DFT results

HSE06 predicts that SnBe4Li8Ge3 [P-43m] has an energy of mixing from Li2BeSn and Li2BeGe in the F-43m structure of 10.89 meV/atom.